First-principles data

HSE gives monoclinic In2GaAlAs2P2 (Cm, #8) an average distance from As to its 4 nearest neighbors of 2.524 angstrom and an average distance from P to its 4 nearest neighbors of 2.491 angstrom.

r²SCAN gives monoclinic InAl7N5As3 (Pm, #6) an average distance from As to its 4 nearest neighbors of 2.348 angstrom.

HSE gives triclinic Ba3As3P3N8O6 (P1, #1) an average distance from As to its 4 nearest neighbors of 1.755 angstrom.

r²SCAN predicts that triclinic Ag2TaAsO6 (P-1, #2) (remark: doubtful: two programs disagree under PBEsol) has an average distance from As to its 4 nearest neighbors of 1.687 angstrom.